Formula & System & Theory & Remark & Mo 3d5/2 core-level binding energy relative to E$_{F}$ (calibrated against one experimental peak) [eV] & Mo 3d5/2 chemical shift referenced to the substrate's own Mo 3d5/2 line [eV] \\
\hline
pristine molybdenum (110) substrate & surface Mo atom (bonded to 10 Mo, and to I and Ti of the adsorbate; 0.1 Å above the adsorbate-free surface's top heavy atom; one of 2 alike) beside intact adsorbed TiI4, surface coverage 0.89 nm⁻² & RPBE ΔSCF on r²SCAN+rVV10 geometries & its lab check passed, but had no case like this; partly dissociated, with a bond stretched by over 18%; at best metastable, as a reacted form is lower & 227.77 & -0.12 \\